Calculated properties

Task: estimate the r2SCAN+rVV10 result for Bi substituting for Co in D019 WCo3 in P63/mmc (1 in 18).
Answer: average DOS within approximately ±0.4 eV of the Fermi level 0.672 states/eV per atom, spin polarization ratio near the Fermi energy 9.02 %, net spin magnetisation per cell 10.02 μB and largest single-site spin moment (m_max) 1.091 μB